| Crystal | Symmetry | Case | Functional | Remark | Result |
|---|---|---|---|---|---|
| In-Ga-Zn oxide (amorphous, 3:1:2 metal atomic ratio) | - | O atom (bonded to 2 In and 1 Ga; 3.67 Å from the defect) at interstitial H (charge +1; as a hydroxyl; nearest metals Zn at 2.3 Å, Zn at 2.3 Å, Zn at 2.5 Å, In at 2.6 Å and In at 2.7 Å) | LAK on r²SCAN geometries | such values missed their lab check; a learned potential made the glass | quadrupole coupling C_Q of ¹⁷O -3.24 MHz |
| beta-Si3N4 | P63/m | As on N's site, on the 6h site with 3 Si neighbours at a mean 1.74 Å | HSE06 hybrid DFT | this charge state isn't settled | distance from the As atom to its nearest neighbour, Si (charge +2) 2.30 Å; displacement of the As atom from the lattice site (charge +2) 1.24 Å; distance from the As atom to its nearest neighbour, Si (charge 0) 2.16 Å; displacement of the As atom from the lattice site (charge 0) 0.93 Å; distance from the As atom to its nearest neighbour, Si (charge -2) 2.21 Å; displacement of the As atom from the lattice site (charge -2) 0.95 Å |
| Cu | Fm-3m | S on Cu's site at the coherent twin boundary on (111) | r2SCAN meta-GGA | - | Bader charge of S (on the site nearest the fault plane) -0.75 e; distance from S to its nearest atom (on the site nearest the fault plane) 2.56 Å; Bader charge of S (far from the fault) -0.75 e; distance from S to its nearest atom (far from the fault) 2.557 Å; relaxation volume (far from the fault) 4.0 Å³ |
| gaseous ReO3F⁺ | - | doublet, cation of: fluorotrioxorhenium | ωB97X-D3(BJ) | - | zero-point energy 0.310 eV; lowest harmonic wavenumber 193 cm-1; highest harmonic wavenumber 1134 cm-1 |
| TaN (tantalum(III) nitride) | #187 | freestanding 0.92-nm-diameter nanowire oriented along the [21̄1̄0] direction, 18 atoms per unit cell, composition Ta₉N₉ | RPBE on rescaled r²SCAN geometries | not checked against measurements | excess energy over the bulk crystal (0 K) 0.835 eV/atom; excess energy per nominal surface area (0 K) 2.80 J/m² |
| added Cu atom in a-Ta₅₀N₃₂O₁₈ | - | geometry-optimized from the largest cavities, site average | r2SCAN meta-GGA | not checked against measurements; a learned potential made the glass; the glass settled further at some sites | solution energy (against bulk Cu) 1.06 eV |
| diamond cubic elemental silicon | #227 | Pt at a substitutional site adjacent to Al at a substitutional site, charge 0, spin 1/2, about C1 symmetry, nucleus: Pt with 3 Si at 2.34 to 2.35 Å and 1 Al at 2.44 Å, part of the defect, 2.35 Å from the atom with the most spin | HSE06 hybrid DFT | - | net spin on the atom (in its Voronoi cell) 0.191 electrons; net s spin on the atom (in its PAW sphere) -0.002 electrons; net p spin on the atom (in its PAW sphere) 0.027 electrons; net d spin on the atom (in its PAW sphere) 0.048 electrons |
| reaction Cu(hfac)2* + H* → Cu(hfac)* + Hhfac* on Al-terminated θ-CuAl2(001) | - | Hhfac: hexafluoroacetylacetone (enol), hfac: hexafluoroacetylacetonate | optB88-vdW//rev-vdW-DF2 | the same calculation in rev-vdW-DF2 missed its lab check | activation barrier from the separately adsorbed reactants 1.36 eV |
| aqueous half-reaction [Cr(OH)2(H2O)4]⁺ + H⁺ + e⁻ ⇌ [Cr(OH)(H2O)4]⁺ + H2O | - | - | LC-ωPBE-D3(BJ)/SMD//B3LYP-D4 with no outer waters | the same calculation in ωB97M-V/SMD missed its lab check; the method's mean absolute error on like measurements is 0.44 V | standard reduction potential vs SHE 0.03 V |
| gaseous InMe(OMe) | - | name: methoxo(methyl)indium | B2GP-PLYP-D3(BJ)//ωB97X-D3(BJ) | not checked against measurements | vertical ionization energy 7.47 eV; adiabatic ionization energy 6.54 eV; vertical electron affinity 1.33 eV; adiabatic electron affinity 1.70 eV; anion vertical detachment energy 2.00 eV |
| Ru(0001) (clean surface) | - | ordered monolayer of the phosphonic acid C6H7O3P (R-PO(OH)2 → RPO3* + H2, R = phenyl) | optB88-vdW on rev-vdW-DF2 geometries | this kind of calculation missed its lab check | packing density with the lowest energy per molecule (out of 3.17, 3.97 and 4.54) 3.97 molecules/nm² |
| In-Ga-Zn oxide (amorphous, 1:1:2 metal atomic ratio) | - | O atom (bonded to 1 Ga and 2 Zn; to 1 In, 1 Ga and 2 Zn without the defect; 2.75 Å from the defect) at interstitial H (charge -1; as H on metal; nearest metals Zn at 1.7 Å, In at 1.9 Å, Zn at 2.7 Å, Ga at 2.9 Å and Zn at 3.4 Å) | r2SCAN meta-GGA | not checked against measurements; a learned potential made the glass; usually not the lowest form at this charge; includes a lasting rearrangement of the glass; without the cell's charged background, about 0.2 eV higher per unit of positive charge; with the core hole its sign may differ | initial-state O 1s binding-energy shift (relative to its element's mean in the defect-free film) 0.09 eV; initial-state O 1s binding-energy shift (relative to the same atom without the defect) -0.17 eV |
| the reaction CHCCHCHCC* + O* → CCCHCHCC* + OH* on Mo(111) | - | - | RPBE//rev-vdW-DF2 | - | activation barrier from the separately adsorbed reactants 1.13 eV |
| 4H-carborundum | - | O substituting for C adjacent to O substituting for C, 4H polytype, charge +1, spin 1/2, on the hexagonal site of C and the hexagonal site of C, about C1 symmetry, nucleus: Si with 4 C at 1.87 to 1.88 Å, 3.01 Å from the atom with the most spin | r²SCAN on HSE06 geometries | this charge is never the stable one; the isotropic part lacks core polarization | isotropic ²⁹Si hyperfine coupling a -39.3 MHz; axial ²⁹Si hyperfine coupling b (A∥ = a + 2b) -3.75 MHz |
| gas-phase reaction Pb(OiPr)2 → Pb(OiPr) + OiPr | - | - | PBE0-D3(BJ) | not checked against measurements | bond dissociation enthalpy at 298 K 264.8 kJ/mol; reaction entropy at 298 K and 1 bar 180 J/(mol K) |
| MeNH2 adsorbed on Si0.5Ge0.5(100)-(2×1), with one H on each dimer atom | - | molecularly adsorbed at 0.82 per nm² | RPBE-D3//r²SCAN+rVV10 | not checked against measurements; one random arrangement of the alloy | adsorption energy (negative if bound) -0.27 eV |